DFT-r2SCAN predicts that LaNi5P2 (Immm) has a modulus of rigidity of 56.6 GPa, a modulus of elasticity in tension of 151 GPa, a Poisson's ratio σ of 0.34, a ρ of 7.59 g/cm³, a bulk modulus of 154 GPa and a Ranganathan–Ostoja-Starzewski anisotropy index of 2.1.